Computed values

Crystal & Space group & System & Theory & Defect formation energy [eV] \\
\hline
GaZn2Nb & P4/mmm & neutral Vac_Nb, 32-atom cell, from the pure elements & PBEsol & 1.58 \\